Computed values

freestanding (001)-oriented monoclinic ZrO2 (P21/c) thin film with a thickness of 6 cation layers, bare 2×1 supercell of 54 Å² with 1 Ce substituting for Zr, dopants in cation layer 2 from the surface by r2SCAN+rVV10 (remark: not checked against measurements) => dopant solution energy per Ce atom, fluorite CeO2 consumed and monoclinic ZrO2 released 0.178 eV per Ce, dopant-induced shift in the vacuum-level step ΔE_vac (dopant side minus far side) 0.08 eV